Q: What does PBE give for a neutral O vacancy (VO) (site 2 of 3) in BaNb2O6Sr [P4/mmm] (30-atom cell)?
A: The density of states N(E) averaged over approximately EF ± 0.4 eV is 0.293 states/eV per atom.